| Crystal | Symmetry | System | Method | Result |
|---|---|---|---|---|
| CCoLa | P42/mmc, No. 131 | Zr at the La position (Zr(La)), 1 in 8 | HSE06 | electronic DOS in a window of about ±0.4 eV centered on the Fermi energy 0.378 states/eV per atom |
| CuIrS2 | C2/m | (100) surface, 11.7 Å film | HSE06 | computed band gap 1.32 eV |
| Hf6N5 | C2/m, No. 12 | (110) face, 4.6 Å film | PBEsol | surface formation energy 2.47 J/m2 |
| Cd5SSe3Te | R3m, No. 160 | (11-20) face, 4.3 Å film | PBEsol | electron affinity χ 3.74 eV |